| formula | symmetry | system | method | remark | result |
|---|---|---|---|---|---|
| CsCl-type AlRu | - | -3% [111] uniaxial strain | SevenNet-l3i5 (machine-learned potential) | - | lowest zone-centre optic mode frequency (negative when imaginary) 217.3 cm-1 |
| W3MoO12 | P4 | -1% biaxial strain in the (100) plane | PBEsol | - | lowest zone-centre optic mode frequency (negative when imaginary) -204.7 cm-1 |
| YTaO4 | P-4m2 | - | PBE | - | lowest zone-centre optic mode frequency (negative when imaginary) -175.5 cm-1; mean electronic dielectric constant ε_∞ 5.815 |
| Sn2GeSiO8 | C2/m, No. 12 | - | rigid-ion Morse (force field) | - | lowest zone-centre optic mode frequency (negative when imaginary) 12.03 cm-1 |
| Si2SSe3 | C2, No. 5 | - | PET-OMat-S (machine-learned potential) | - | lowest zone-centre optic mode frequency (negative when imaginary) 54.66 cm-1 |
| HfWO5 | I4mm, No. 107 | - | PET-OMat-S+D3(BJ) (machine-learned potential) | - | lowest zone-centre optic mode frequency (negative when imaginary) -176.4 cm-1 |
| half-Heusler HfPtGe | F-43m, No. 216 | - | LDA | - | lowest zone-centre optic mode frequency (negative when imaginary) 177.1 cm-1; mean electronic dielectric constant ε_∞ 16.83; n_avg (long-wavelength limit, mean over directions) 4.103; optical birefringence (extraordinary minus ordinary) 0.000 |
| cubic strontium titanium trioxide | Pm-3m, No. 221 | uniaxial ε_[001] = +2%, ε_⊥ = 0 | PBE | - | lowest zone-centre optic mode frequency (negative when imaginary) -213.0 cm-1 |
| ScGaAl4N6 | Cm, No. 8 | - | PET-MAD-S 1.6 (machine-learned potential) | - | lowest zone-centre optic mode frequency (negative when imaginary) 153.6 cm-1 |
| HfH2 (hafnium(II) hydride) | I4/mmm, No. 139 | using the TiH2 cell parameters | PBEsol | - | lowest zone-centre optic mode frequency (negative when imaginary) 1436 cm-1 |
| BaSrNb2O6 | Fm-3m, No. 225 | - | MACE-MPA-0 (machine-learned potential) | - | lowest zone-centre optic mode frequency (negative when imaginary) -51.07 cm-1 |
| K2PtC2 | P-3m1 | +4.5% biaxial strain in the (11-20) plane | PET-OMat-S (machine-learned potential) | - | lowest zone-centre optic mode frequency (negative when imaginary) 43.99 cm-1 |
| TiBiFe2O6 | R3, No. 146 | - | SevenNet-0 (machine-learned potential) | not the ground state | lowest zone-centre optic mode frequency (negative when imaginary) 102.6 cm-1 |
| GeSi3 | Pmc2_1, No. 26 | shear strain of +2.25% between the [001] and [100] directions | PBEsol | - | lowest zone-centre optic mode frequency (negative when imaginary) 71.76 cm-1 |
| GeSi7 | R3 | - | GFN1-xTB (tight binding) | - | lowest zone-centre optic mode frequency (negative when imaginary) 114.9 cm-1 |
| Pb7SnS4Se4 | Cmmm, No. 65 | - | PBEsol | - | lowest zone-centre optic mode frequency (negative when imaginary) -89.44 cm-1 |
| wurtzite ZnSe | P63mc | +3% biaxial strain in the (0001) plane | vdW-DF-cx | - | lowest zone-centre optic mode frequency (negative when imaginary) 60.40 cm-1 |
| monoclinic indium(II) selenide | - | - | r2SCAN+D3(BJ) | - | lowest zone-centre optic mode frequency (negative when imaginary) 62.25 cm-1 |
| Ge4SSe3 | Pmmm | - | PET-MAD-S 1.6 (machine-learned potential) | - | lowest zone-centre optic mode frequency (negative when imaginary) -148.6 cm-1 |
| SnP3 (tin triphosphide) | R-3m, No. 166 | at a pressure of 4 GPa | PBE | - | lowest zone-centre optic mode frequency (negative when imaginary) 66.03 cm-1 |
| Ta4CoAl7 | Imm2, No. 44 | - | MACE-MPA-0 (machine-learned potential) | - | lowest zone-centre optic mode frequency (negative when imaginary) 73.32 cm-1 |
| Co5Pd | P-3m1, No. 164 | - | EAM (force field) | - | lowest zone-centre optic mode frequency (negative when imaginary) 32.72 cm-1 |
| Al2PAs | R3m, No. 160 | +1.2% biaxial strain parallel to (0001) | PBEsol | - | lowest zone-centre optic mode frequency (negative when imaginary) 86.49 cm-1; mean electronic dielectric constant ε_∞ 8.974 |
| L10 PtPd | - | -1.5% biaxial strain parallel to (001) | vdW-DF-C09 | - | lowest zone-centre optic mode frequency (negative when imaginary) 136.6 cm-1 |
| Sc3NiBC3 | Cm, No. 8 | - | SevenNet-0 (machine-learned potential) | - | lowest zone-centre optic mode frequency (negative when imaginary) 125.1 cm-1 |
| Ba2FeCoO6 | Fm-3m, No. 225 | - | PET-OMat-S (machine-learned potential) | - | lowest zone-centre optic mode frequency (negative when imaginary) -296.5 cm-1 |
| PtCoNi2Si4 | Pm, No. 6 | - | SevenNet-0 (machine-learned potential) | doubtful: it relaxed to a cell whose proportions differ from the given one's by over 8% | lowest zone-centre optic mode frequency (negative when imaginary) 91.26 cm-1 |
| YAl3N4 | Pm-3m, No. 221 | using the ScAl3N4 cell parameters | PBEsol | - | lowest zone-centre optic mode frequency (negative when imaginary) -185.7 cm-1; mean electronic dielectric constant ε_∞ 6.511 |
| Ga5P4As | R3m, No. 160 | - | PET-OMat-S (machine-learned potential) | - | lowest zone-centre optic mode frequency (negative when imaginary) 50.95 cm-1 |
| Mg3CdZn2S6 | Pm | - | SevenNet-0 (machine-learned potential) | - | lowest zone-centre optic mode frequency (negative when imaginary) 55.12 cm-1 |
| D022-TiGa3 | I4/mmm, No. 139 | - | PET-OMAD-S (machine-learned potential) | - | lowest zone-centre optic mode frequency (negative when imaginary) 113.1 cm-1 |
| In4GaP5 | I-4m2, No. 119 | - | PBE | - | lowest zone-centre optic mode frequency (negative when imaginary) 53.56 cm-1 |